First-principles data

Formula; Case; Theory; Remark; Result
4H-SiC; Ge_Si-B_C pair, 4H polytype, charge +1, spin 1, on the hexagonal site of Si and the quasi-cubic site of C, about C1 symmetry, nucleus: Si with 3 C at 1.88 to 1.89 Å and 1 B at 1.93 Å, 1.93 Å from the atom with the most spin; DD-PBE0 on HSE06 geometries; the ground state is unsure; net spin within the atom's Voronoi cell 0.004 electrons
gaseous Ru(acac)2(cod)⁺; doublet, cation of: bis(acetylacetonato)(1,5-cyclooctadiene)ruthenium; ωB97X-D3(BJ); -; "Ru partial atomic charge (Hirshfeld) 0.61 e; Hirshfeld charge on each acetylacetonato ligand 0.02 e; Hirshfeld charge on the 1,5-cyclooctadiene ligand 0.35 e; Ru Hirshfeld spin population 0.75; Hirshfeld spin population on each acetylacetonato ligand 0.12; Hirshfeld spin population on the 1,5-cyclooctadiene ligand 0.02"